DFT results

crystal, case, theory, remark, BE(Mo 3d5/2) relative to the Fermi edge with single-line experimental calibration [eV], molybdenum 3d5/2 core-electron binding energy shift (ΔCEBE) from the same level in the substrate [eV]
clean Mo(110) surface, "surface Mo atom (bonded to H and 10 Mo; level with the adsorbate-free surface's top heavy atom; one of 2 alike) beside the adsorbed product of the step NH3 → NH2* + H* (NH3 dissociates at a bond to H), surface coverage 0.89 nm⁻²", RPBE ΔSCF on r2SCAN+rVV10 geometries, the product may have lower forms, 227.72, -0.18